m-zirconia, substitutional chlorine impurity at the oxygen site paired with a substitutional magnesium impurity at the zirconium site, charge 0, spin 1/2, on the O site with 3 Zr at a mean 2.09 Å, about C1 symmetry, nucleus: Zr with 7 O at 2.09 to 2.21 Å and 1 Cl at 3.26 Å, 2.14 Å from the atom with the most spin; DD-PBE0 on HSE06 geometries (remark: this charge is never the stable one; the isotropic part is numerically unsure by about 3 MHz; the isotropic part lacks core polarization); isotropic ⁹¹Zr hyperfine coupling a: 10.6 MHz